According to HSE06 on r2SCAN geometries, an O atom (bonded to 4 Zn; 2.64 Å from the defect) at an O vacancy (charge +2; the missing O was bonded to 4 Zn; nearest metals Zn at 2.1 Å, Zn at 2.3 Å, Zn at 2.3 Å, Zn at 2.4 Å and Zn at 2.9 Å) in amorphous ternary oxide containing gallium and zinc in a mole ratio of 1 to 5 (remark: such values missed their lab check; a learned potential made the glass) has a ¹⁷O NMR quadrupolar coupling parameter C_Q of 3.18 MHz.
According to LAK on r2SCAN geometries, an O atom (bonded to 1 In, 1 Ga and 1 Zn at 1.85 to 2.18 Å) in a-In–Ga–Zn–O with cation ratio In:Ga:Zn = 2:1:2 (melt-quench model no. 2, without defects) (remark: such values missed their lab check; a learned potential made the glass; the sign means little, as η is near 1) has a ¹⁷O NMR quadrupolar coupling parameter C_Q of 3.83 MHz.
According to LAK on r2SCAN geometries, an O atom (bonded to 1 In and 3 Zn; 2.51 Å from the defect) at an O vacancy holding two H (charge 0; as two H on metals; the missing O was bonded to 3 In and 1 Zn; nearest metals In at 2.1 Å, Zn at 2.1 Å, In at 2.2 Å, In at 2.6 Å and Zn at 2.9 Å) in amorphous ternary oxide containing indium and zinc in a mole ratio of 1 to 3 (remark: such values missed their lab check; a learned potential made the glass) has a ¹⁷O NMR quadrupolar coupling parameter C_Q of 3.75 MHz.
According to r²SCAN, an O atom (bonded to 1 In and 2 Ga; 2.65 Å from the defect) at an O vacancy holding two H (charge 0; as two H on metals; the missing O was bonded to 1 In, 1 Ga and 2 Zn; nearest metals Zn at 1.7 Å, Ga at 1.9 Å, Zn at 2.3 Å, In at 2.4 Å and Zn at 3.5 Å) in a-In–Ga–Zn–O with cation ratio In:Ga:Zn = 1:3:2 (remark: such values missed their lab check; a learned potential made the glass) has a ¹⁷O NMR quadrupolar coupling parameter C_Q of 5.25 MHz and an asymmetry ηQ of the quadrupole coupling tensor of 0.63.
According to LAK on r2SCAN geometries, an O atom (bonded to 1 In, 1 Ga and 2 Zn; 3.51 Å from the defect) at interstitial H (charge -1; as a hydroxyl; nearest metals Zn at 2.2 Å, Zn at 2.3 Å, Ga at 2.4 Å, In at 2.7 Å and In at 3.0 Å) in amorphous InGaZnO4 (a-InGaZnO4) (remark: such values missed their lab check; a learned potential made the glass; it may ionize in a larger cell; metals trap two of the electrons, and in HSE06 such forms are almost never as stable as charge +1; includes a lasting rearrangement of the glass) has a ¹⁷O NMR quadrupolar coupling parameter C_Q of 2.57 MHz.
At the r2SCAN with semicore states level, an O atom (bonded to 2 In and 1 Zn at 1.86 to 2.14 Å) in a-In–Ga–Zn–O with cation ratio In:Ga:Zn = 2:3:1 (melt-quench model no. 2, without defects) (remark: such values missed their lab check; a learned potential made the glass) shows a ¹⁷O NMR quadrupolar coupling parameter C_Q of 3.56 MHz.
According to LAK on r2SCAN geometries, an O atom (neighbours Ga at 1.89 Å (which has 4 O), Zn at 1.95 Å (4 O), Ga at 1.95 Å (5 O); 2.87 Å from the defect) at an O vacancy (charge +2; the missing O was bonded to 1 In, 1 Ga and 2 Zn; nearest metals Zn at 2.6 Å, Zn at 2.9 Å, Ga at 3.1 Å, In at 3.1 Å and In at 3.4 Å) in amorphous In-Ga-Zn oxide (In:Ga:Zn = 3:1:2) (remark: such values missed their lab check; a learned potential made the glass; includes a lasting rearrangement of the glass) has a ¹⁷O NMR quadrupolar coupling parameter C_Q of 5.76 MHz and an asymmetry ηQ of the quadrupole coupling tensor of 0.43.
At the HSE06 on r2SCAN geometries level, an O atom (bonded to 3 In and 1 Ga; 2.67 Å from the defect) at interstitial H (charge +1; as a hydroxyl; nearest metals In at 2.5 Å, In at 2.7 Å, Ga at 2.7 Å, In at 2.8 Å and In at 2.9 Å) in amorphous In-Ga-Zn oxide (In:Ga:Zn = 10:1:1) (remark: such values missed their lab check; a learned potential made the glass; includes a lasting rearrangement of the glass) shows a ¹⁷O NMR quadrupolar coupling parameter C_Q of -2.09 MHz.
At the r²SCAN level, an O atom (bonded to 1 In and 3 Zn; 2.90 Å from the defect) at an O vacancy holding one H (charge -1; as H on metal; the missing O was bonded to 2 In and 2 Zn; nearest metals Zn at 1.9 Å, In at 1.9 Å, Zn at 2.3 Å, In at 2.6 Å and Zn at 3.7 Å) in a-In–Ga–Zn–O with cation ratio In:Ga:Zn = 2:1:3 (remark: such values missed their lab check; a learned potential made the glass; it may ionize in a larger cell; metals trap two of the electrons, and in HSE06 such forms are almost never as stable as charge +1) shows a ¹⁷O NMR quadrupolar coupling parameter C_Q of -2.98 MHz and an asymmetry ηQ of the quadrupole coupling tensor of 0.28.
According to HSE06 on r2SCAN geometries, an O atom (bonded to 1 In and 3 Ga at 1.95 to 2.06 Å) in a-In–Ga–Zn–O with cation ratio In:Ga:Zn = 2:2:1 (melt-quench model no. 5, without defects) (remark: such values missed their lab check; a learned potential made the glass) has a ¹⁷O NMR quadrupolar coupling parameter C_Q of 2.33 MHz.
At the r²SCAN level, an O atom (bonded to 3 In and 1 Zn; 3.80 Å from the defect) at interstitial H (charge +1; as a hydroxyl; nearest metals Zn at 2.4 Å, Zn at 2.6 Å, In at 2.6 Å, In at 2.8 Å and In at 3.0 Å) in amorphous ternary oxide containing indium and zinc in a mole ratio of 1 to 1 (remark: such values missed their lab check; a learned potential made the glass) shows a ¹⁷O NMR quadrupolar coupling parameter C_Q of -1.50 MHz and an asymmetry ηQ of the quadrupole coupling tensor of 0.59.
According to HSE06 on r2SCAN geometries, an O atom (bonded to 1 In, 1 Ga and 1 Zn; to 1 In, 1 Ga and 2 Zn without the defect; 2.77 Å from the defect) at interstitial H (charge -1; as H on metal; nearest metals Zn at 1.6 Å, Ga at 1.8 Å, In at 3.1 Å, Ga at 3.2 Å and Ga at 3.2 Å) in a-In–Ga–Zn–O with cation ratio In:Ga:Zn = 1:2:1 (remark: such values missed their lab check; a learned potential made the glass; usually not the lowest form at this charge) has a ¹⁷O NMR quadrupolar coupling parameter C_Q of 5.06 MHz.
At the LAK on r2SCAN geometries level, an O atom (bonded to 3 Ga and 1 Zn at 1.91 to 2.34 Å) in a-In–Ga–Zn–O with cation ratio In:Ga:Zn = 1:3:6 (melt-quench model no. 1, without defects) (remark: such values missed their lab check; a learned potential made the glass) shows a ¹⁷O NMR quadrupolar coupling parameter C_Q of -2.37 MHz.
At the LAK on r2SCAN geometries level, an O atom (bonded to 2 In and 2 Zn; 2.66 Å from the defect) at an O vacancy holding two H (charge +2; as one H on metal and a hydroxyl; the missing O was bonded to 3 In and 1 Zn; nearest metals Zn at 1.9 Å, In at 2.0 Å, In at 2.3 Å, In at 2.9 Å and Zn at 3.7 Å) in a-In–Ga–Zn–O with cation ratio In:Ga:Zn = 1:1:2 (remark: such values missed their lab check; a learned potential made the glass) shows a ¹⁷O NMR quadrupolar coupling parameter C_Q of -3.09 MHz.
According to r²SCAN, an O atom (bonded to 3 In; 3.09 Å from the defect) at interstitial H (charge -1; as H on metal; nearest metals Zn at 1.6 Å, In at 1.9 Å, In at 2.4 Å, In at 3.1 Å and In at 3.2 Å) in a-In–Ga–Zn–O with cation ratio In:Ga:Zn = 4:2:3 (remark: such values missed their lab check; a learned potential made the glass; usually not the lowest form at this charge; includes a lasting rearrangement of the glass) has a ¹⁷O NMR quadrupolar coupling parameter C_Q of 3.78 MHz and an asymmetry ηQ of the quadrupole coupling tensor of 0.27.
According to HSE06 on r2SCAN geometries, an O atom (bonded to 1 In and 4 Zn; to 1 In and 3 Zn without the defect; 3.06 Å from the defect) at an O vacancy holding one H (charge -1; as H on metal; the missing O was bonded to 3 In and 1 Zn; nearest metals In at 2.0 Å, In at 2.1 Å, Zn at 2.3 Å, In at 2.5 Å and Zn at 3.3 Å) in a-In–Ga–Zn–O with cation ratio In:Ga:Zn = 2:1:1 (remark: such values missed their lab check; a learned potential made the glass; it may ionize in a larger cell; metals trap two of the electrons, and in HSE06 such forms are almost never as stable as charge +1; includes a lasting rearrangement of the glass) has a ¹⁷O NMR quadrupolar coupling parameter C_Q of 1.83 MHz.
According to r²SCAN, an O atom (bonded to 1 Ga and 2 Zn; to 3 Zn without the defect; 3.25 Å from the defect) at interstitial H (charge -1; as a hydroxyl; nearest metals Zn at 2.3 Å, Zn at 2.4 Å, Zn at 2.8 Å, Zn at 2.8 Å and In at 2.8 Å) in amorphous In-Ga-Zn oxide (In:Ga:Zn = 5:1:6) (remark: such values missed their lab check; a learned potential made the glass; it may ionize in a larger cell; metals trap two of the electrons, and in HSE06 such forms are almost never as stable as charge +1; includes a lasting rearrangement of the glass) has a ¹⁷O NMR quadrupolar coupling parameter C_Q of 4.01 MHz and an asymmetry ηQ of the quadrupole coupling tensor of 0.46.
According to HSE06 on r2SCAN geometries, an O atom (bonded to 3 In; to 4 In without the defect; 2.57 Å from the defect) at an O vacancy holding two H (charge +2; as one H on metal and a hydroxyl; the missing O was bonded to 3 In; nearest metals In at 1.8 Å, In at 2.5 Å, In at 2.7 Å, Zn at 3.3 Å and In at 3.5 Å) in a-In–Ga–Zn–O with cation ratio In:Ga:Zn = 3:1:1 (remark: such values missed their lab check; a learned potential made the glass) has a ¹⁷O NMR quadrupolar coupling parameter C_Q of 3.34 MHz.
At the r²SCAN level, an O atom (bonded to 3 Ga; 3.76 Å from the defect) at interstitial H (charge +1; as a hydroxyl; nearest metals Ga at 2.4 Å, Ga at 2.5 Å, In at 2.5 Å, Ga at 2.8 Å and Ga at 2.9 Å) in amorphous ternary oxide containing indium and gallium in a mole ratio of 1 to 5 (remark: such values missed their lab check; a learned potential made the glass) shows a ¹⁷O NMR quadrupolar coupling parameter C_Q of 6.04 MHz and an asymmetry ηQ of the quadrupole coupling tensor of 0.41.
According to r2SCAN with semicore states, an O atom (bonded to 4 In at 2.14 to 2.24 Å) in amorphous ternary oxide containing indium and gallium in a mole ratio of 3 to 1 (melt-quench model no. 1, without defects) (remark: such values missed their lab check; a learned potential made the glass) has a ¹⁷O NMR quadrupolar coupling parameter C_Q of 2.18 MHz.
According to LAK on r2SCAN geometries, an O atom (bonded to 2 In and 2 Zn; 3.99 Å from the defect) at an O vacancy holding one H (charge +1; as H on metal; the missing O was bonded to 1 In and 3 Zn; nearest metals Zn at 1.6 Å, Zn at 2.3 Å, In at 2.3 Å, Zn at 2.9 Å and Zn at 3.6 Å) in amorphous ternary oxide containing indium and zinc in a mole ratio of 1 to 2 (remark: such values missed their lab check; a learned potential made the glass; includes a lasting rearrangement of the glass) has a ¹⁷O NMR quadrupolar coupling parameter C_Q of 3.67 MHz.
At the r²SCAN level, an O atom (bonded to 3 In and 1 Ga; 2.63 Å from the defect) at interstitial H (charge +1; as a hydroxyl; nearest metals Zn at 2.4 Å, In at 2.5 Å, In at 2.6 Å, In at 2.7 Å and In at 2.7 Å) in a-In–Ga–Zn–O with cation ratio In:Ga:Zn = 4:1:1 (remark: such values missed their lab check; a learned potential made the glass) shows a ¹⁷O NMR quadrupolar coupling parameter C_Q of 2.76 MHz and an asymmetry ηQ of the quadrupole coupling tensor of 0.72.
According to r²SCAN, an O atom (bonded to 3 In and 1 Ga; 3.62 Å from the defect) at interstitial H (charge -1; as H on metal; nearest metals Ga at 1.5 Å, In at 1.9 Å, In at 3.1 Å, Ga at 3.2 Å and Ga at 3.2 Å) in amorphous In-Ga oxide (In:Ga = 1:1) (remark: such values missed their lab check; a learned potential made the glass; usually not the lowest form at this charge) has a ¹⁷O NMR quadrupolar coupling parameter C_Q of 3.51 MHz and an asymmetry ηQ of the quadrupole coupling tensor of 0.68.
According to r2SCAN with semicore states, an O atom (bonded to 1 In and 2 Ga at 1.89 to 2.12 Å) in a-In–Ga–Zn–O with cation ratio In:Ga:Zn = 3:2:1 (melt-quench model no. 2, without defects) (remark: such values missed their lab check; a learned potential made the glass) has a ¹⁷O NMR quadrupolar coupling parameter C_Q of 3.51 MHz.
At the LAK on r2SCAN geometries level, an O atom (bonded to 4 In; 3.25 Å from the defect) at an O vacancy holding two H (charge +2; as one H on metal and a hydroxyl; the missing O was bonded to 4 In; nearest metals In at 2.0 Å, In at 2.1 Å, In at 2.7 Å, In at 2.8 Å and In at 3.8 Å) in amorphous In2O3 (remark: such values missed their lab check; a learned potential made the glass) shows a ¹⁷O NMR quadrupolar coupling parameter C_Q of 2.16 MHz.
At the r²SCAN level, an O atom (bonded to 1 Ga and 2 Zn; 2.70 Å from the defect) at an O vacancy (charge 0; the missing O was bonded to 1 Ga and 2 Zn; nearest metals Ga at 1.4 Å, Zn at 1.6 Å, Zn at 2.2 Å, Ga at 3.1 Å and Ga at 3.5 Å) in amorphous ternary oxide containing gallium and zinc in a mole ratio of 1 to 1 (remark: such values missed their lab check; a learned potential made the glass) shows a ¹⁷O NMR quadrupolar coupling parameter C_Q of 4.86 MHz and an asymmetry ηQ of the quadrupole coupling tensor of 0.67.